1. tetragonal FeRh<sub>5</sub>Ga<sub>2</sub> (I4/mmm): r²SCAN + spin-orbit coupling magnetic anisotropy constant 1.13 MJ/m³, magnetic anisotropy energy 0.76 meV per magnetic atom, magnetic anisotropy field 5.7 T, magnetic hardness parameter 2.38, bound on the energy product 50 kJ/m³